Calculated properties

NiIr2 [P-3m1] / PBEsol / density of states within about 0.2 eV of the Fermi level 1.303 states/eV per atom / mean Fermi velocity 3.899 10⁵ m/s / largest spin moment on one atom 0.081 μB / Drude plasma energy (mean over directions) 7.588 eV / Drude plasma energy (in the basal plane) 7.870 eV / Drude plasma energy (along c) 6.991 eV
La2PtGe [Amm2] / HISS / density of states within about 0.2 eV of the Fermi level 0.282 states/eV per atom / mean Fermi velocity 4.686 10⁵ m/s
EuGe2-type BaSi2, +1.5% biaxial strain in the (0001) plane, other dimensions held / rMS-RPBEl / density of states within about 0.2 eV of the Fermi level 0.266 states/eV per atom / mean Fermi velocity 5.558 10⁵ m/s / energy relative to the unstrained cell 5.010 meV/atom / mean in-plane stress, positive in tension 2.096 GPa
ZrCo2As2 [I4/mmm] / LDA / density of states within about 0.2 eV of the Fermi level 0.508 states/eV per atom / spin polarisation near the Fermi level -18.21 % / largest spin moment on one atom 0.596 μB
ZrIr2As2 [I4/mmm] / PBEsol / density of states within about 0.2 eV of the Fermi level 0.456 states/eV per atom
IrB [Pnma] / BEEF-vdW (remark: doubtful) / density of states within about 0.2 eV of the Fermi level 0.119 states/eV per atom / energy relative to the P4/nmm structure -29.36 meV/atom
AlPdAu6 [I4/mmm], on the lattice of MgPdAu6 / LDA / density of states within about 0.2 eV of the Fermi level 0.303 states/eV per atom
Co3Ni2 [C2/m] / HSE06 (remark: doubtful: the cell isn't fully relaxed) / density of states within about 0.2 eV of the Fermi level 0.340 states/eV per atom / spin polarisation near the Fermi level -39.25 % / largest spin moment on one atom 2.243 μB
CaCu2Sn2 [C2/m], -1% uniaxial strain along [001] / r²SCAN / density of states within about 0.2 eV of the Fermi level 0.359 states/eV per atom / energy relative to the unstrained cell 0.646 meV/atom / uniaxial stress, positive in tension -0.979 GPa
Mo2RhCo [Pmmm] / PBEsol / density of states within about 0.2 eV of the Fermi level 0.616 states/eV per atom / mean Fermi velocity 4.948 10⁵ m/s
ZrAgAl [P-6m2], +1.5% uniaxial strain along [0001], other dimensions held / PBEsol / density of states within about 0.2 eV of the Fermi level 0.685 states/eV per atom / mean Fermi velocity 3.638 10⁵ m/s / energy relative to the unstrained cell 1.395 meV/atom / uniaxial stress, positive in tension 2.007 GPa
TaNb3Se2 [P4mm], -3% biaxial strain in the (001) plane / LDA (VWN) / density of states within about 0.2 eV of the Fermi level 0.787 states/eV per atom
AgF2 [P2_1/c], +1% biaxial strain in the (001) plane / r²SCAN / density of states within about 0.2 eV of the Fermi level 0.446 states/eV per atom / energy relative to the unstrained cell 0.207 meV/atom / mean in-plane stress, positive in tension 0.193 GPa
Au4AgIn [C2/m], +0.8% uniaxial strain along [001] / vdW-DF3-opt1 / density of states within about 0.2 eV of the Fermi level 0.320 states/eV per atom
Sc2TiZn [P4/mmm] / PBEsol / density of states within about 0.2 eV of the Fermi level 1.033 states/eV per atom / mean Fermi velocity 2.031 10⁵ m/s / shear modulus (Hill average) 41.63 GPa / Young's modulus (Hill average) 106.5 GPa / elastic constant C11 123.1 GPa / elastic constant C12 47.44 GPa
Sc3SbTe2 [Immm] / r2SCAN+D3(BJ)+SOC / density of states within about 0.2 eV of the Fermi level 0.618 states/eV per atom
MoPd3 [Pmmn] / r²SCAN / density of states within about 0.2 eV of the Fermi level 0.682 states/eV per atom / shear modulus (Hill average) 82.03 GPa / Young's modulus (Hill average) 219.8 GPa / Poisson's ratio (Hill average) 0.340 / longitudinal speed of sound in a polycrystal 5.392 km/s / transverse speed of sound in a polycrystal 2.655 km/s
LaPtGe3 [I4mm], +3% uniaxial strain along [001] / HSE12s / density of states within about 0.2 eV of the Fermi level 0.188 states/eV per atom / energy relative to the unstrained cell 6.721 meV/atom / uniaxial stress, positive in tension 3.525 GPa
TaAg2Cu3 [P4mm], at 8 GPa / r²SCAN / density of states within about 0.2 eV of the Fermi level 0.477 states/eV per atom
L21 VRu2Si, at 10 GPa / vdW-DF-cx (remark: not the ground state) / density of states within about 0.2 eV of the Fermi level 0.872 states/eV per atom / mean Fermi velocity 2.023 10⁵ m/s / spin polarisation near the Fermi level 63.63 % / largest spin moment on one atom 0.701 μB
SrAgO2 [P4/mmm] / r²SCAN / density of states within about 0.2 eV of the Fermi level 0.152 states/eV per atom / mean Fermi velocity 8.426 10⁵ m/s
Hf2InC MAX phase, at 12 GPa / HSE06 / density of states within about 0.2 eV of the Fermi level 0.196 states/eV per atom
SnSbAs2 [Cm] / PBEsol / density of states within about 0.2 eV of the Fermi level 0.456 states/eV per atom / mean Fermi velocity 9.212 10⁵ m/s / shear modulus (Hill average) 24.71 GPa / Young's modulus (Hill average) 64.78 GPa / Drude plasma energy (mean over directions) 7.715 eV / resistivity times mean free path, ρλ (mean over directions) 10.45 10⁻¹⁶ Ω m²
Sr2Cu2Ga [Immm] / optB86b-vdW / density of states within about 0.2 eV of the Fermi level 0.610 states/eV per atom